ZnIn2S4 [R-3m], no spin; r2SCAN+rVV10; theoretical VBM–CBM gap 0.00 eV; vs observed: ZnIn2S4 (hexagonal, P63mc): optical gap 2.44 eV (powder, hydrothermal flower-like particles about 1 um across, approximate value, UV-vis diffuse reflectance)
Co2VSn [Fm-3m]; PBE; largest local moment 1.07 μ_B; magnetization 0.64 T; magnitude of the spin polarisation P at the Fermi energy 100 %; min(E_non-FM) − EFM 52 meV per magnetic atom; vs observed: saturation moment per atom 0.302 μB (L2_1 Heusler)